When Ag2Al in P21/m is calculated with N12, the D(E) averaged from about 0.2 eV below to about 0.2 eV above EF is 0.280 states/eV per atom.

When Y2ZnAl6 in C2/m is calculated with PET-MAD-S 1.6 (machine-learned potential) (remark: without LO-TO splitting), the maximum zone-center phonon frequency (no LO-TO splitting) is 349 1/cm.